{"compound": "gugiaite (Ca2BeSi2O7)", "system": "(1 0 1)-oriented surface, terminated by O over Ca, 2 O, Si and BeO", "method": "r2SCAN meta-GGA", "surface energy [J/m²]": 1.13}
{"compound": "Mn2Nb2O7(0 1 0)", "space_group": "C2/m", "system": "terminated by Mn over 2 O", "method": "r2SCAN+U", "surface energy [J/m²]": 0.68}
{"compound": "FeTi2(PO4)3(10-11)", "space_group": "R-3c", "system": "terminated by half a layer of PO2 over O", "method": "r2SCAN meta-GGA", "surface energy [J/m²]": 1.06}
{"compound": "β-ditantalum nitride(10-10)", "system": "terminated by half a layer of Ta2N over Ta2N", "method": "r2SCAN meta-GGA", "surface energy [J/m²]": 3.00}
{"compound": "hafnium selenite(1 0 -2)", "space_group": "P21/c", "system": "terminated by half a layer of HfSe2 over O", "method": "r2SCAN meta-GGA", "surface energy [J/m²]": 0.62}
{"compound": "Sr3YFeO6(11-20)", "space_group": "R-3c", "system": "terminated by 2 Sr over 2 O", "method": "r2SCAN+U", "surface energy [J/m²]": 0.97}
{"compound": "Ca4Ag3Sn(11-20)", "space_group": "R-3m", "system": "terminated by Ca4Ag3Sn over Ca4Ag3Sn", "method": "r2SCAN meta-GGA", "surface energy [J/m²]": 0.69}
{"compound": "Sr3Ti2O5F4(0 0 1)", "space_group": "I4/mmm", "system": "terminated by half a layer of F over Sr", "method": "r2SCAN meta-GGA", "surface energy [J/m²]": 1.00}
{"compound": "Y3In5S12(1 0 -1)", "space_group": "P21/m", "system": "terminated by half a layer of Y over InS", "method": "r2SCAN meta-GGA", "surface energy [J/m²]": 0.48}
{"compound": "Ba2SiTe2Se2(0 0 1)", "space_group": "P21/m", "system": "terminated by Ba over Te", "method": "r2SCAN+rVV10", "surface energy [J/m²]": 0.45}
{"compound": "SrMg2Sb2", "space_group": "P-3m1", "system": "(10-12) surface, ending in half a plane of Sr over Mg", "method": "r2SCAN+rVV10", "surface energy [J/m²]": 0.74}
{"compound": "cubic perovskite cesium cadmium fluoride(2 1 0)", "space_group": "Pm-3m", "system": "terminated by half a layer of CsF over CdF2", "method": "r2SCAN meta-GGA", "surface energy [J/m²]": 0.58}
{"compound": "orthorhombic cordierite Mg2Al4Si5O18(1 1 0)", "system": "terminated by half a layer of Al2Si2 over 4 O", "method": "r2SCAN meta-GGA", "surface energy [J/m²]": 1.80}
{"compound": "L21 Pd2TiIn(1 1 0)", "system": "terminated by Pd2TiIn over Pd2TiIn", "method": "r2SCAN meta-GGA", "surface energy [J/m²]": 1.41}
{"compound": "Rh2Al5(10-11)", "space_group": "P63/mmc", "system": "terminated by half a layer of Al over Al and 2 Rh", "method": "r2SCAN meta-GGA", "surface energy [J/m²]": 1.76}
{"compound": "B33 HfNi(0 0 1)", "space_group": "Cmcm", "system": "terminated by HfNi over HfNi", "method": "r2SCAN meta-GGA", "surface energy [J/m²]": 2.23}